First-principles data

formula, symmetry, theory, remark, highest phonon wavenumber at q = 0 (without LO–TO splitting) [cm^-1]
orthorhombic strontium indium copper sulfide (SrInCuS3), "Cmcm, no. 63", PET-OMAD-S (machine-learned potential), without LO-TO splitting, 274
rhombohedral InAl3P3Sb, "R3m, no. 160", r2SCAN, without LO-TO splitting, 444